Computed values

* hexagonal FeGe in P6/mmm, (10-11) surface, ending in 2 Fe over Ge: r2SCAN work function 4.0 eV
* Ga5Lu3O12 in Ia-3d, No. 230, O_i, at the chemical potential limit most favorable to the defect: r2SCAN with HSE06 band edges formation energy with Fermi level in mid gap 3.23 eV
* K2TeO3 in P-3, No. 147, excess electron self-trapped as a small polaron: r2SCAN trapping energy 0.63 eV, level below conduction band 1.70 eV, distortion energy 1.07 eV
* alpha-SnO in P4/nmm, No. 129, K_Sn–N_O pair: HSE06 (remark: shallow levels aren't counted) only stable charge -2 e